1. OH-terminated amorphous Al2O3 (7.2 OH nm⁻²), O atom (bonded to C and Si, and to Al of the surface) of intact adsorbed SiMe3(OEt), θ = 0.90 nm⁻²: r2SCAN ΔSCF on r2SCAN+rVV10 geometries (remark: not checked against measurements; one small patch, and a learned potential made the glass; the surface is metastable, as it has a lower form) core-level O 1s binding-energy shift (relative to O bonded to C and Si in gaseous SiMe3(OEt)) 1.07 eV, initial-state part of the O 1s shift (relative to O bonded to C and Si in gaseous SiMe3(OEt)) 2.11 eV, final-state (screening) part of the O 1s shift (relative to O bonded to C and Si in gaseous SiMe3(OEt)) -1.04 eV
2. gaseous IF5, name: iodine pentafluoride: ωB97X-D3(BJ) Hirshfeld charge of the iodine atom 0.96 e, lowest F Hirshfeld atomic charge -0.20 e, most positive Hirshfeld charge on a single F atom -0.14 e
3. isolated slab of 10 cation layers cleaved from bulk rutile TiO2 (P42/mnm) along the (101) plane, nothing adsorbed on either face: r2SCAN+rVV10 (remark: not checked against measurements) surface stress f along the 4.58 Å cell axis (f > 0 for tension) 0.38 N/m, surface stress f_⊥ (perpendicular to the 4.58 Å cell edge, positive for tension) 0.24 N/m, abs. shear surface stress (along the 4.58 Å cell axis) 0.04 N/m
4. amorphous indium gallium oxide with an atomic In:Ga ratio of 1:1, In atom (bonded to 6 O; 3.26 Å from the defect) at an O vacancy (charge +2; the missing O was bonded to 2 In and 1 Ga; nearest metals In at 2.1 Å, Ga at 2.5 Å, In at 2.6 Å, In at 3.2 Å and In at 3.3 Å): HSE06 on r2SCAN geometries (remark: such values missed their lab check, which had only other elements; a learned potential made the glass; includes a lasting rearrangement of the glass) indium-115 quadrupolar coupling C_Q 216 MHz
5. In-Ga-Zn oxide (amorphous, 2:1:2 metal atomic ratio), Ga atom (bonded to 4 O; 3.52 Å from the defect) at interstitial H (charge -1; as a hydroxyl; nearest metals Ga at 2.5 Å, Ga at 2.6 Å, Zn at 2.7 Å, Zn at 2.7 Å and Zn at 3.0 Å): LAK on r2SCAN geometries (remark: such values missed their lab check; a learned potential made the glass; it may ionize in a larger cell; metals trap two of the electrons, and in HSE06 such forms are almost never as stable as charge +1; includes a lasting rearrangement of the glass) ⁷¹Ga NMR quadrupolar coupling parameter C_Q -15.8 MHz
6. In-substituted wurtzite AlN (16.7% cation-site substitution), (0001) layer biaxially strained by -1%, one Al40In8N48 quasirandom cell, no configurational averaging: r2SCAN (remark: not checked against measurements) lattice constant a 3.145 angstrom, c 5.137 angstrom
7. reaction Ru(EtCp)(dmpd)* → Ru(dmpd)* + (EtCp)* on Ru(0001) precovered with 0.6 dmpd per nm², 1.59 nm² cell, dmpd: 2,4-dimethylpentadienyl: harmonic transition-state theory on r2SCAN+rVV10//rev-vdW-DF2 (remark: the same calculation in rev-vdW-DF2 missed its lab check on clean surfaces' barriers; any barrier to entering the layer is left out; DFT didn't follow the whole path; the saddle is mainly another motion than the bond's breaking; may be too fast, as any rise to the separated fragments isn't counted) log10 of the reactive sticking probability at 300 °C, assuming no blocking by the layer -1.5
8. gas-phase reaction AlMe2(OEt) → AlMe2(OH) + C2H4: transition-state theory on CCSD(T)//PBE0-D3(BJ) (remark: not checked against measurements) log10 of the high-pressure-limit unimolecular rate constant k∞ in s⁻¹ at 200 °C -16.8, log10 of the high-pressure-limit unimolecular rate constant k∞ in s⁻¹ at 300 °C -11.5, log10 of the high-pressure-limit unimolecular rate constant k∞ in s⁻¹ at 400 °C -7.8
9. amorphous gallium zinc oxide with an atomic Ga:Zn ratio of 1:2, O atom (of a hydroxyl; neighbours Zn at 2.03 Å (which has 4 O), Zn at 2.12 Å (4 O), Zn at 2.13 Å (4 O); H at 0.972 Å; 0.97 Å from the defect) at interstitial H (charge +1; as a hydroxyl; nearest metals Zn at 2.5 Å, Zn at 2.5 Å, Zn at 2.5 Å, Zn at 2.9 Å and Ga at 2.9 Å): r2SCAN (remark: such values missed their lab check; a learned potential made the glass) ¹⁷O quadrupolar coupling constant C_Q -6.11 MHz, η_Q 0.44
10. Si(001)-(2×1) surface terminated with hydrogen except at the reaction site, band of the antisymmetric As-H stretch of AsH2 bonded to Ge (one mode per cell) at the reacting site after the step AsH3(g) → AsH2* + H* (at the two atoms of one dimer (bare Ge and bare Ge)), 2.4 nm² supercell: r2SCAN+rVV10 (remark: the product may have lower forms) harmonic frequency 2166 cm⁻¹, anharmonic frequency (Morse estimate) 2089 cm⁻¹, ω_harm (D in place of H) 1543 cm⁻¹
11. CH3NH2 on Mo(321): RPBE//rev-vdW-DF2 (remark: the same calculation in rev-vdW-DF2 missed its lab check) adsorption energy E_ads (negative = bound) -0.78 eV, formation energy relative to CH4(g), NH3(g) and H2(g) 0.38 eV
12. the reaction SiH4* + Br* → SiH3* + HBr* on Si-terminated tetragonal WSi2(112): harmonic transition-state theory on optB88-vdW//rev-vdW-DF2 (remark: the same calculation in rev-vdW-DF2 missed its lab check on barriers) log₁₀(k_1/s⁻¹), forward step, per site with θ = 1 for each adsorbed reactant, T = 200 °C -3.0, log₁₀(k_1/s⁻¹), forward step, per site with θ = 1 for each adsorbed reactant, T = 300 °C -0.5, log₁₀(k_1/s⁻¹), forward step, per site with θ = 1 for each adsorbed reactant, T = 400 °C 1.2, lg(k_rev/s⁻¹) at 300 °C, site-normalised, unit coverages 6.4